Compound & Case & Method & Remark & Quadrupole coupling C_Q of ¹⁷O [MHz] \\
\hline
low-density amorphous InGaZnO$_4$ (4.75 g/cm³) & O atom (bonded to 1 In, 1 Ga and 1 Zn; 3.30 Å from the defect) at interstitial H (charge -1; as H on metal; nearest metals In at 1.8 Å, Ga at 2.7 Å, Zn at 2.8 Å, Ga at 3.1 Å and In at 3.3 Å) & HSE06 on r²SCAN geometries & such values missed their lab check; a learned potential made the glass; usually not the lowest form at this charge & 5.53 \\